Calculated properties

formula & space group & functional & bulk elastic modulus [GPa] \\
\hline
intermetallic Ba2SrIn2 & P-3m1 & MACE-MPA-0 (machine-learned potential) & 17 \\
MgSc2N & R-3m & HSE06 & 83 \\